2H-MoS2 (P63/mmc) with Br on 1% of the S sites (3.7×10²⁰ cm⁻³), bulk layered crystal, periodic array of neutral dopants, at the undoped r2SCAN+rVV10 lattice, site symmetry m, no spin-orbit coupling
functional: r2SCAN on r2SCAN+rVV10 geometries
remark: not checked against measurements; another form is close in energy, and other methods may prefer it
energy of the conduction valley at K relative to the band edge in the undoped host: 0.064 eV
change on doping in the energy of the conduction valley at K relative to the band edge: 0.022 eV